Calculated properties

At the DFT (r2SCAN) level, the (001) surface plane of marrite (AgPbAsS3) (10.8 Å thick) shows an ionization potential (IP) of 5.61 eV. At the optB88-vdW level, the (010) surface plane of monoclinic Sr5N2S2 [C2/m, monoclinic] (9.7 Å thick) shows an ionization potential (IP) of 3.18 eV. At the MS-B86bl level, a (100) thin film of PtSiS (thickness ≈ 9 Å, Se substituted for the outermost S) shows an ionization potential (IP) of 4.73 eV. According to HSE12s, the (010) surface of Cs6AlSb3 [P21/m] (12.9 Å film) has an ionization potential (IP) of 2.33 eV. According to DFT (r2SCAN), the (110) surface plane of cubic RhAsS [P2_13, cubic] (8.1 Å thick) has an ionization potential (IP) of 4.53 eV. At the hybrid DFT (HSE06) level, a two-dimensional structure of LaFI2 shows an ionization potential (IP) of 7.19 eV. According to DFT-PBEsol, the (010) surface plane of orthorhombic Bi2SSe2 [Pnma, orthorhombic] (6.1 Å thick) has an ionization potential (IP) of 5.00 eV. At the hybrid DFT (HSE06) level, the (100) surface plane of orthorhombic Cd3Zn2S3Se2 [Imm2, orthorhombic] (6.0 Å thick) shows an ionization potential (IP) of 6.07 eV. According to rVV10, a (110) film of BeGeN2 (about 7 Å thick (on the ordered crystal's own axes), with Mg for the outermost Be) has an ionization potential (IP) of 4.61 eV. At the DFT-PBEsol level, the (010) surface plane of monoclinic BaTa2O6 [C2/m, monoclinic] (7.8 Å thick) shows an ionization potential (IP) of 6.25 eV. According to r²SCAN+rVV10, the (001) surface plane of orthorhombic BiAsS3 [Pnma, orthorhombic] (19.5 Å thick) has an ionization potential (IP) of 5.60 eV. According to DFT (r2SCAN), the (11-20) surface plane of rhombohedral MgBiO3 [R-3, rhombohedral] (5.6 Å thick) has an ionization potential (IP) of 6.66 eV. At the DFT (LDA) level, the (110) surface plane of orthorhombic Ag2HgGeSe2Te2 [Fmm2, orthorhombic] (6.1 Å thick) (remark: doubtful: the cells may differ in a second way, such as a distortion that only some of them made, so their differences needn't come from the stated change) shows an ionization potential (IP) of 5.44 eV. At the DFT (r2SCAN) level, the (010) surface plane of monoclinic RbLiCdS2 [C2/m, monoclinic] (4.2 Å thick) shows an ionization potential (IP) of 5.01 eV. According to DFT (r2SCAN), the (100) surface plane of tetragonal Ga4AlSb5 [I-4m2, tetragonal] (8.7 Å thick) has an ionization potential (IP) of 4.82 eV. According to DFT-PBEsol, a two-dimensional structure of monoclinic ZrS3 [P2_1/m, monoclinic] (1L) has an ionization potential (IP) of 5.91 eV. According to DFT (LDA), the (001) surface plane of orthorhombic Li9BiSb2 [Immm, orthorhombic] (6.9 Å thick) has an ionization potential (IP) of 4.18 eV. According to hybrid DFT (HSE06), the (010) surface plane of monoclinic Mg2CdTe3 [Cc, monoclinic] (6.8 Å thick) has an ionization potential (IP) of 6.13 eV. At the DFT (r2SCAN) level, a neutral S-site vacancy (V_S) (next to 2 In and 1 Sc) in a sheet of ScInS3 (20-atom supercell) (remark: doubtful) shows an ionization potential (IP) of 6.53 eV. At the DFT (LDA) level, the (100) surface plane of orthorhombic SrS3 [Aea2, orthorhombic] (6.7 Å thick) shows an ionization potential (IP) of 4.88 eV. According to DFT (r2SCAN), the (100) surface plane of orthorhombic NaIO3 [Pnma, orthorhombic] (6.4 Å thick) has an ionization potential (IP) of 7.29 eV. According to DFT (r2SCAN), the (101) surface plane of tetragonal SrGaAlSe4 [P4/nbm, tetragonal] (9.6 Å thick) has an ionization potential (IP) of 5.96 eV. At the SCAN+rVV10 level, the (001) surface plane of tetragonal Sr4CaO5 [I4/m, tetragonal] (5.1 Å thick) shows an ionization potential (IP) of 3.67 eV. According to r²SCAN+rVV10, a Ge-for-Si substitution (Ge_Si) in a sheet of SiP (1-in-32 replacement) has an ionization potential (IP) of 6.21 eV. At the hybrid DFT (HSE06) level, the (11-20) surface plane of rhombohedral Sr2AsI [R-3m, rhombohedral] (9.1 Å thick) shows an ionization potential (IP) of 3.84 eV. At the rVV10 level, a neutral Pt-on-Se antisite (site 1 of 2) in a sheet of Pt2SSe3 (24-atom cell) shows an ionization potential (IP) of 5.88 eV. At the DFT (r2SCAN) level, the (101) surface plane of tetragonal BaGd2PdO5 [P4/mbm, tetragonal] (8.7 Å thick) shows an ionization potential (IP) of 4.15 eV. According to DFT-PBEsol, the (001) surface plane of monoclinic MgZnSi2O6 [C2/c, monoclinic] (7.4 Å thick) has an ionization potential (IP) of 6.31 eV. According to BEEF-vdW, a two-dimensional structure of Mo2S2SeTe (remark: doubtful) has an ionization potential (IP) of 5.32 eV. At the hybrid DFT (HSE06) level, the (100) surface plane of tetragonal Cd2SnSiAs4 [I-4, tetragonal] (14.9 Å thick) shows an ionization potential (IP) of 5.02 eV. According to rev-vdW-DF2, a two-dimensional structure of monoclinic WMoSTe3 [P2_1/m, monoclinic] (2L) has an ionization potential (IP) of 4.52 eV. At the hybrid DFT (HSE06) level, a two-dimensional structure of tetragonal Cu2CrSe4 [P-42m, tetragonal] (1L) shows an ionization potential (IP) of 5.47 eV.